crystal	system	method	remark	barrier to migrate 10 Å from its lowest site [eV]
an extra Ni atom in amorphous TiSi2O6	charge +2, mean over cells	DFT (r2SCAN)	not checked against measurements; a learned potential made the glass	1.59
Ni_i in amorphous Ga2O3	q = +2 e, averaged over the simulation cells	DD-PBE0 on r2SCAN geometries	not checked against measurements; a learned potential made the glass	2.61
Ag_i in amorphous Zr2Al2O7	q = +1 e, averaged over the simulation cells	HSE06 on r2SCAN geometries	not checked against measurements; a learned potential made the glass	2.29
Ag_i in amorphous La2Si2O7	q = 0 e, averaged over the simulation cells	DD-PBE0 on r2SCAN geometries	not checked against measurements; a learned potential made the glass	1.92